chalcopyrite ZnSnN2 (I-42d), +1% uniaxial strain along [001]
functional: HSE06
calculated lowest direct band-gap energy E_dir: 1.149 eV

tetragonal indium(III) arsenate (I41/a)
functional: GW (G₀W₀@PBE)
calculated lowest direct band-gap energy E_dir: 2.834 eV

orthorhombic HgCd3S2Se2 (Pmm2), using the HgMg3S2Se2 cell parameters
functional: LDA
calculated lowest direct band-gap energy E_dir: 0.256 eV

orthorhombic AlB2N3 (Imm2), at a pressure of 2 GPa
functional: PBEsol+D3
calculated lowest direct band-gap energy E_dir: 3.202 eV

CaIn2PbCl6 (R3)
functional: vdW-DF
calculated lowest direct band-gap energy E_dir: 3.542 eV

trigonal Mg2ZnAs2 (P3m1)
functional: vdW-DF-cx
calculated lowest direct band-gap energy E_dir: 0.649 eV

CdZnS2 (P3m1)
functional: LDA
calculated lowest direct band-gap energy E_dir: 1.111 eV

PbZnSe2 (Pmn21)
functional: HSE06
calculated lowest direct band-gap energy E_dir: 2.268 eV
hole conductivity effective mass (directional harmonic mean): 0.669 m₀